DFT results

At the r²SCAN with semicore states level, an O atom (bonded to 3 Ga at 1.84 to 1.90 Å) in In-Ga-Zn oxide (amorphous, 2:3:1 metal atomic ratio) (defect-free quenched configuration #7) (remark: such values missed their lab check; a learned potential made the glass) shows a quadrupole coupling C_Q of ¹⁷O of 6.04 MHz.

According to HSE06 ΔSCF on r²SCAN geometries, a Zn atom (neighbours O at 1.88, 1.88 and 1.90 Å; nearest metal Zn at 2.63 Å; 2.14 Å from the defect) at an O vacancy (charge +2; the missing O was bonded to 2 In and 2 Zn; nearest metals Zn at 2.1 Å, In at 2.2 Å, In at 2.6 Å, Zn at 2.8 Å and Zn at 3.1 Å) in In-Ga-Zn oxide (amorphous, 5:1:6 metal atomic ratio) (remark: not checked against measurements; a learned potential made the glass; without the cell's charged background, about 0.2 eV higher per unit of positive charge) has a core-level Zn 2p binding-energy shift (relative to its element's mean in the defect-free film) of 0.94 eV.

According to LAK on r²SCAN geometries, an O atom (bonded to 4 Zn; 2.72 Å from the defect) at interstitial H (charge -1; as H on metal; nearest metals Zn at 1.6 Å, Zn at 1.6 Å, Zn at 2.8 Å, Zn at 2.9 Å and Zn at 3.2 Å) in amorphous oxide of Ga and Zn in the atomic ratio 1:5 (remark: such values missed their lab check; a learned potential made the glass; usually not the lowest form at this charge; includes a lasting rearrangement of the glass) has a quadrupole coupling C_Q of ¹⁷O of -1.27 MHz.

At the HSE06-D3(BJ)//r²SCAN+rVV10 level, the etch step (*O)SiF3 + HCl(g) → *OH + SiClF3(g) (HCl breaking the last Si-O back bond; once the site has reacted with 2 HF) on NH₂-terminated α-cristobalite SiO₂(101) at 4.9 NH₂ nm⁻² (1.63 nm² surface cell) (remark: not checked against measurements; a proton is already shared or passed in the adsorbed state; the surface is metastable, as it has a lower form) shows an adsorption energy before reaction (negative if bound) of -0.90 eV.

At the hybrid DFT (HSE06) level, a Si dangling bond (backed by three N) with P in place of the Si near the interface of SiO2 on Si3N4 (model 2) (at a depth of 2.3 Å in amorphous Si₃N₄ from interface 1) (remark: one site in one model) shows a net spin moment (charge state 0) of 0.00 μB, a length of the P atom's shortest bond, to N (charge state 0) of 1.680 Å and an intrinsic atomic orbital (IAO) charge of the P atom (charge state 0) of 1.01 e.

At the r²SCAN+rVV10 level, Ti-alloyed polar Pca2₁ Hf₀.₅Zr₀.₅O₂ with Ti on 12.5% of cation sites (film orientation (111), biaxial strain +2%, one Hf₁₄Zr₁₄Ti₄O₆₄ SQS, switching path: uniform, polar ↔ spacer layer swap) (remark: not checked against measurements) shows a switching barrier of 31.7 meV per formula unit, an energy of the reversed state relative to the start, with the dopants left in place of -2.0 meV per formula unit, a spontaneous polarization (half the charge switched along c) of 39.4 μC/cm² and a spontaneous polarization (normal to the film) of 22.5 μC/cm².

According to harmonic transition-state theory on RPBE//rev-vdW-DF2, the reaction CH3C(O)2CHC(CH2)O* + O* → CH3C(O)2CC(CH2)O* + OH* on Mo(111) has a log10 of the forward rate constant in s⁻¹ (200 °C, per site at unit coverages) of -2.8, a log10 of the forward rate constant in s⁻¹ (300 °C, per site at unit coverages) of 0.0, a log10 of the forward rate constant in s⁻¹ (400 °C, per site at unit coverages) of 2.0 and a log10 of the backward rate constant in s⁻¹ (300 °C, per site at unit coverages) of 3.4.

According to PBEsol ΔSCF on r²SCAN+rVV10 geometries, a C atom (bonded to 2 H, O and C; C-O 1.41 Å, C-C 1.52 Å; one of 3 alike) of intact adsorbed Ti(OEt)4 on hydroxylated α-Al₂O₃(0001) surface with 15.3 bridging OH groups per nm² (surface concentration Γ = 0.73 nm⁻²) (remark: not checked against measurements) has a core-level C 1s binding-energy shift (relative to C bonded to 2 H, O and C in gaseous Ti(OEt)4) of -0.77 eV.

According to DFT (r2SCAN), hexagonal Ge (P6₃/mmc) (2H diamond polytype) has a lattice constant a of 4.000 Å and a lattice constant c of 6.609 Å.

At the DFT (r2SCAN) level, migration of the vanadium interstitial in cubic Y₂O₃ (Ia3̄) (path: the lowest for long-range travel, charge +2) (remark: not checked against measurements) shows a migration barrier of 2.41 eV and a migration volume (positive if pressure raises the barrier) of 5.0 Å³.

At the r²SCAN+rVV10 level, the reaction Al-O + CH3OH → Al-OCH3 + H-O of one molecule with one Al-O bond in LaAlO₃ (amorphous) (at one 1.78 Å bond picked for a low transition state and for a low product, with the attacked Al bonded to 4 O, and the leaving O to 3 Al and 1 La at angles of 91°, 92° and 175° to the bond) (remark: barely checked against measurements; a learned potential made the glass; other bonds change too; probably about 0.2 eV too low, to judge by coupled cluster on molecules; the search is unsure in glasses with a metal; the attacked bond doesn't fully break) shows a transition-state energy (relative to the free gas and the empty glass) of 0.46 eV and an activation barrier (from the molecule's lowest state beside the bond) of 0.41 eV.

At the rev-vdW-DF2//r²SCAN+rVV10 level, the etch step *RuO2 + *O → RuO3(g) (the Ru is an adatom, and takes O from the terrace) on Ru(101̄0) with 1.1 O/nm² on the terrace (0.92 nm² surface cell) (remark: not checked against measurements; a higher saddle may lie on the way; its electronic state is in doubt; r2SCAN+rVV10's magnetism here may be an artefact; the saddle may be that of another motion) shows an activation barrier of 0.65 eV, a reverse barrier (from the adsorbed products) of 0.06 eV and an overall barrier (largest rise from any state to a later one, desorption included) of 7.04 eV.

At the r²SCAN ΔSCF on r²SCAN+rVV10 geometries level, a Cl atom (bonded to Hf, and to 2 La of the surface) of intact adsorbed HfCl4 on (0001) face of hexagonal-phase La₂O₃ after hydroxylation, with OH at an areal density of 10.0 nm⁻² (surface concentration Γ = 0.83 nm⁻²) (remark: its lab check passed, but had no case like this; one of several forms of this termination; the surface is metastable, as it has a lower form; a bond of the surface opens; a little less sure, as it converged slowly) shows a core-level Cl 2p3/2 binding energy (from the vacuum level of the adsorbate-free surface, calibrated to one measured line) of 202.16 eV.

According to RPBE//rev-vdW-DF2, the reaction Si(CH3)2(OC(CH3)(CHC(CH3)(O)))* → acac* + Si(CH3)2* on Cu(111) (acac: acetylacetonate) (remark: no saddle was found on the path) has an energy of the proposed path's top above the adsorbed reactant of 0.95 eV.

According to hybrid DFT (HSE06), a substitutional Re impurity at the Al site in cubic In₃AlAs₄ (P4̄3m) (atomically ordered alloy) (remark: spin-orbit coupling matters here, and is left out; less sure for a partly filled d or f shell; a charge may not be stable) has a transition level above valence band (+2/+1) of 0.20 eV and a transition level below conduction band (+2/+1) of 0.83 eV.

At the r²SCAN+rVV10 level, the etch step *PH2 + *PH → *P + PH3(g) (PH3 forming from PH2 and a neighbouring PH; once the site has reacted with 3 HBr) on clean GaP(110) surface (1.25 nm² surface cell) (remark: the initial surface may have a lower form; the product's form varies between like surfaces) shows a zero-point correction to the reaction energy (to the separated products) of -0.09 eV.

At the LAK on r²SCAN geometries level, a Ga atom (bonded to 4 O; 2.57 Å from the defect) at interstitial H (charge -1; as a hydroxyl; nearest metals Ga at 2.4 Å, Ga at 2.6 Å, Zn at 2.7 Å, Ga at 2.8 Å and Ga at 2.8 Å) in amorphous oxide of Ga and Zn in the atomic ratio 1:1 (remark: such values missed their lab check; a learned potential made the glass; metals trap two of the electrons) shows a quadrupole coupling C_Q of ⁷¹Ga of 21.0 MHz.

At the r²SCAN+rVV10 on rescaled rev-vdW-DF2 geometries level, Sc_Mo in Mo₃Si(110) (Si-terminated, site depth 2.4 Å) (remark: the same calculation in rev-vdW-DF2 missed its lab check on pure metals) shows a substitution energy (Sc taken from solid Sc, Mo returned to solid Mo) of 0.33 eV and a segregation energy (from the like site 4.1 Å deep, negative if this site is favored) of 0.32 eV.

At the rev-vdW-DF2 on r²SCAN+rVV10 geometries level, the reaction Si-C + HCl → Si-Cl + H-C of one molecule with one Si-C bond in amorphous SiOCN containing 11 atomic percent hydrogen (modeled as Si₄₀O₄₀N₁₈C₁₀H₁₄) (single Si–C bond (2.03 Å) selected for a low-lying transition state, with the Si under attack coordinated by 1 O + 1 N + 2 C and the leaving C coordinated by 4 Si, angles to the bond 99°, 115° and 116°) (remark: the same calculation in r2SCAN+rVV10 missed its lab check on reaction energies; the glass is a bond-switching model) shows a reaction energy (from the free gas and the empty glass, negative if favourable) of 0.17 eV.

According to hybrid DFT (HSE06), an O atom (bonded to 3 Hf at 2.00 to 2.12 Å; 2.6 Å from the defect's centre; 3.8 Å into the amorphous HfO2 from the interface) at an O vacancy (charge 0; 3.2 Å into the amorphous HfO2 from the interface) in a stack of HfO₂ on (001)-oriented Si (remark: one small model of the interface) has an intrinsic-atomic-orbital (IAO) charge of O (ground state) of -0.71 e.

At the TASK on r²SCAN geometries level, titanium-doped GaAs (F-43m) with a dopant concentration of 6.9×10²⁰ atoms/cm³ (3.12% of the gallium replaced) (periodic impurity array (q = 0), undoped r2SCAN latt. params., site sym. -42m, w/o SOC) (remark: not checked against measurements; another form is close in energy, and other methods may prefer it; one dopant per cell can't show mixed charge states) shows a number of free carriers per dopant in the host's bands of 0.00.

At the hybrid DFT (HSE06) level, B on Ga's site next to Li on Ga's site in wurtzite GaN (P63mc) (charge -1, spin 1/2, about C1 symmetry, nucleus: B with 4 N at 1.61 to 1.66 Å, part of the defect, 1.61 Å from the atom with the most spin) (remark: in a test radical the isotropic part was over 25% off the all-electron value) shows a principal ¹¹B hyperfine value (smallest in size) of -16.8 MHz, a principal ¹¹B hyperfine value (middle in size) of -24.3 MHz, a principal ¹¹B hyperfine value (largest in size) of -25.4 MHz and a core-polarization part of the isotropic ¹¹B hyperfine coupling of 2.14 MHz.

According to hybrid DFT (HSE06), a complex of a substitutional La impurity at the Hf site and a substitutional S impurity at the O site in m-HfO₂ (charge 0, spin 1/2, on the O site with 3 Hf at a mean 2.08 Å, about C1 symmetry, nucleus: La with 6 O at 2.24 to 2.45 Å and 1 S at 2.94 Å, part of the defect, 2.94 Å from the atom with the most spin) (remark: this charge is never the stable one; the isotropic part lacks core polarization) has an isotropic ¹³⁹La hyperfine coupling a of 48.6 MHz and an axial ¹³⁹La hyperfine coupling b (A∥ = a + 2b) of 16.2 MHz.

According to optB88-vdW//rev-vdW-DF2, Al(CH₃CH(CH₂)CH₃)F* decomposition to AlF* and CH₃CH(CH₂)CH₃* on the Al termination of Ni₂Al₃(101̄1) (remark: this method puts whole depositions too far uphill) has a reaction energy (each species adsorbed separately) of -0.31 eV.

At the DFT (r2SCAN) level, a complex of an O interstitial defect and a vacant Zr site in orthorhombic ZrSi₂ (Cmcm) (remark: another form has nearly the same energy) shows a relaxation volume (216-site supercell) of -0.5 Å³, a distance from the defect atom to the nearest Si atom of 1.68 Å, a distance from the O defect atom to the center of the vacant site of 1.71 Å and a Bader charge of the O defect atom of -1.69 e.

At the r²SCAN with half a core hole level, an O atom (neighbours Ga at 1.81 Å (which has 4 O), Ga at 1.83 Å (4 O), Zn at 2.05 Å (5 O)) in amorphous oxide of Ga and Zn in the atomic ratio 2:1 (non-defective cell, melt-quench realization 2, spectrum broadened by 1 eV, photon energies calibrated using the experimental ZnO peak) (remark: not checked against measurements; a learned potential made the glass) shows a peak cross-section of the O K-edge absorption (1st of 2 peaks) of 1.16 Mb and a peak cross-section of the O K-edge absorption (2nd of 2 peaks) of 0.93 Mb.

According to r²SCAN molecular dynamics, a recoiling Te atom in Sb₂Te₃ (tetradymite, CN = 3 (Sb), 140-atom cell, T = 0 K, r2SCAN+rVV10 cell parameters, knock-on direction ≈3° off [101̄0] and 64° off the line to a bonded neighbour, straight path missing the Sb atom 4.9 Å ahead by 1.8 Å, E_PKA = 8.29 eV, single trajectory) has a potential energy over the perfect crystal's (at 8.04 fs) of 0.13 eV, a potential energy over the perfect crystal's (at 11.25 fs) of 0.24 eV, a potential energy over the perfect crystal's (at 17.72 fs) of 0.54 eV, a potential energy over the perfect crystal's (at 24.34 fs) of 0.91 eV, a potential energy over the perfect crystal's (at 34.59 fs) of 1.50 eV and a potential energy over the perfect crystal's (at 52.88 fs) of 2.66 eV.

According to PBEsol on HSE06 geometries, a complex of a substitutional O impurity at the P site and a substitutional O impurity at the P site in cubic InP (F4̄3m) (charge +1, spin 1/2, about Cs symmetry, nucleus: P with 4 In at 2.55 to 2.62 Å, 2.62 Å from the atom with the most spin, mean of 2 alike) (remark: this charge is never the stable one) has a net spin on the atom (in its Voronoi cell) of 0.101 electrons.

According to rev-vdW-DF2//r²SCAN+rVV10, the reaction Ti* + Hacnac(g) → Ti(acnac)* + H* (on O) (acnac = 4-iminopent-2-en-2-olate) at a top Ti atom (originally bonded to 5 O) on bare anatase TiO₂(101) (1.55 nm² surface cell) (remark: not checked against measurements; a state may be metastable) has a reaction energy of the ligand's uptake of -1.12 eV.

At the hybrid DFT (HSE06) level, a substitutional Hf impurity at the Nb site in ferroelectric LiNbO₃ shows a distance from the Hf atom to its nearest neighbour, O (charge +1) of 1.97 Å and a displacement of the Hf atom from the lattice site (charge +1) of 0.16 Å.

At the B3LYP-D4/C-PCM level, Si-N bond cleavage in Si(NH₂)F₂-NHSiH₃ (silicon nitride cluster model) by HO₂⁻ in water, O-O bond of HO₂⁻ retained (3 extra explicit H2O, [etchant] = 1 M, associative pathway) (remark: this method missed its lab check; ωB97M-V's Si-N barriers are far below those from measured etch rates) shows a Gibbs energy rise at 25 °C (between the two points that set ωB97M-V's barrier) of 39.3 kJ/mol.

According to rev-vdW-DF2 on r²SCAN+rVV10 geometries, the reaction Se-Se + HBr → Se-Br + H-Se of one molecule with one Se-Se bond in GeSe₂ (amorphous) (typical-bond average, N = 3) (remark: barely checked against measurements; a learned potential made the glass; probably about 0.2 eV too low, to judge by coupled cluster on molecules; many such bonds gave no path; at some sites the attacked bond doesn't fully break; at some sites it includes a lasting rearrangement of the glass) has a transition-state energy (relative to the free gas and the empty glass) of 0.83 eV.